DFT results

r2SCAN+rVV10 gives the (102) surface plane of SrZnAsF (space group P4/nmm, No. 129) a surface energy of 0.7 J/m². r2SCAN predicts that the (100) surface plane of chalcopyrite NaPN₂ (space group I-42d, No. 122) has a surface energy of 1.8 J/m². r2SCAN gives the (0001) surface plane of In₂Zr₅N₃ (space group R-3m, No. 166) a surface energy of 1.8 J/m². r2SCAN predicts that the (103) surface plane of Ag₂HgGeS₄ (space group I-42m, No. 121) has a surface energy of 0.4 J/m². r2SCAN+rVV10 gives the (102) surface plane of Cd₃BeTe₄ (space group I-42m, No. 121) a surface energy of 0.4 J/m². r2SCAN predicts that the (101) surface plane of Fe₈C (space group I4/mmm, No. 139) has a surface energy of 2.5 J/m². r2SCAN gives the (11-23) surface plane of Zr₃VFe₈ (space group R3m, No. 160) a surface energy of 2.5 J/m². r2SCAN gives the (213) surface plane of GaPO₄ (space group I-4, No. 82) (remark: may be polar) a surface energy of 1.2 J/m².